Calculated properties

compound, case, functional, remark, result
InGaZnO4 in the amorphous state, "Zn atom (bonded to 5 O; 3.93 Å from the defect) at an O vacancy (charge 0; the missing O was bonded to 1 In, 1 Ga and 2 Zn; nearest metals Ga at 1.8 Å, In at 2.3 Å, Zn at 2.5 Å, Zn at 2.5 Å and Zn at 3.2 Å)", DFT-r2SCAN, "such values missed their lab check; a learned potential made the glass; the sign means little, as η is near 1", ⁶⁷Zn quadrupolar coupling constant C_Q -15.3 MHz; quadrupolar asymmetry parameter ηQ 0.99
amorphous In-Ga-Zn-O (In:Ga:Zn = 1:1:2), "Zn atom (bonded to 4 O at 1.94 to 2.02 Å), defect-free, quenched sample 3", LAK on r2SCAN geometries, such values missed their lab check; a learned potential made the glass, ⁶⁷Zn quadrupolar coupling constant C_Q -5.7 MHz